First-principles data

Compound; Space group; Case; Functional; Result
monoclinic Ti3Pb2O8; C2/m; Al replacing Ti; r²SCAN+rVV10, against HSE06's band edges; "depth ΔE of the deepest defect level from the closer of E_c and E_v 0.33 eV; donor level below the CBM 2.68 eV; E_A − E_V 0.33 eV"
trigonal AlZnON; P3m1; -; r²SCAN; bulk modulus B_0 181 GPa
tetragonal RhLaSi3 (110) surface; I4mm; -; r²SCAN; E_vac − E_F 3.97 eV
orthorhombic NiLa; Cmcm; -; r²SCAN; average vacancy-set energy 1.20 eV